Simulation summary

the gas-phase dissociation Fe(CO)4(NH3) → Fe(CO)3(NH3) + CO by r²SCAN-D4//ωB97X-D3(BJ) (remark: not checked against measurements; the double hybrid and the other functionals disagree) → energy required to break the bond at T = 0 K 1.47 eV
L12 TiPt$_3$ [Pm-3m], DFT-r2SCAN optimised crystal structure by r2SCAN → ρλ at constant λ 36.2 ×10⁻¹⁶ Ω m²